Computed values

monoclinic HfO2 (P21/c), vacancy of O, charge +1, spin 1/2, on the O site with 3 Hf at a mean 2.08 Å, about C1 symmetry, nucleus: Hf with 7 O at 2.04 to 2.25 Å, 3.39 Å from the atom with the most spin; PBEsol on HSE06 geometries (remark: hardly checked against measurements for such a metal; the orbital term is left out, and may be large; the isotropic part lacks core polarization); isotropic ¹⁷⁷Hf hyperfine coupling a 16.3 MHz; axial ¹⁷⁷Hf hyperfine coupling b (A∥ = a + 2b) 0.41 MHz